[r2SCAN+D4] Cd5ZnSeS3Te2 [No. 8], -3% biaxial strain in the (010) plane: energy difference ΔE with respect to the unstrained lattice = 11.13 meV atom⁻¹, average in-plane stress (tensile positive) = -2.026 GPa